crystal & space group & theory & result \\
\hline
NiInTe2 & I-42d & r2SCAN+rVV10 & total magnetic moment per atom 0.16 μ_B/atom \\
CsRuRhP$_{2}$ & I-4m2 & DFT-r2SCAN & shortest Rh–P bond length 2.31 Å; shortest Ru–P bond length 2.31 Å; shortest Cs–P bond length 3.69 Å \\
HfZr9Sn2 & P4/mmm & DFT-r2SCAN & bare Drude plasma energy 2.72 eV; smallest eigenvalue of the unscreened plasma frequency tensor 2.64 eV; lowest-energy plasmon 16.23 eV; −ε′/ε″ (633 nm) 0.11; solar absorptance of an opaque sample 38 %; T$_{vis}$ of a 10 nm film 24 % \\
KLiPuBr$_{5}$ & C2/c & r2SCAN+U & heat of formation -1.92 eV atom⁻¹ \\
Ti$_{6}$Al$_{2}$Ge & P-62m & DFT-r2SCAN & cell volume per atom 16.8 Å³/atom \\
BaMg2AuGa & I4mm & DFT-r2SCAN & hyperbolic spectral bandwidth Δ(ħω) 0.00 eV; mean ε2 over 800–2500 nm (interband only, no Drude term) 33 \\
HfZr$_{4}$C$_{4}$ & I4/m & DFT-r2SCAN & cell volume per atom 14.5 Å³/atom \\
strontium metaphosphate & P2$_{1}$ & DFT-r2SCAN & phosphorus 3p occupation number per atom 1.1; phosphorus 3p band centre (filled states only, valence band top at zero) -5.29 eV; oxygen 2p occupation number per atom 5.0; oxygen 2p band centre (filled states only, valence band top at zero) -2.39 eV \\
Yb$_{2}$(SeO$_{4}$)$_{3}$ & P2$_{1}$/c & DFT-r2SCAN & heat of formation -1.58 eV atom⁻¹ \\
IrAs$_{3}$O$_{9}$ & P-1 & DFT-r2SCAN & effective mass of holes at an angle of 3° to [011] 1.7 m_0; hole effective mass at 10° from the normal to the bc plane 19 m_0 \\
Rh$_{2}$CuBi & Fm-3m & DFT-r2SCAN & Im ε$_{inter}$ at ħω = 3 eV 15; Im ε$_{inter}$ at ħω = 5 eV 9.9 \\
LaHfTiIr$_{2}$ & I-4m2 & DFT-r2SCAN & avg. Bader charge (La) 1.49 e; avg. Bader charge (Hf) 1.44 e; avg. Bader charge (Ti) 1.34 e; avg. Bader charge (Ir) -2.13 e \\